DFT results

Formula; Symmetry; Functional; E_f [eV per atom]
TlAlMo2O8; P-3m1; DFT-r2SCAN; -2.25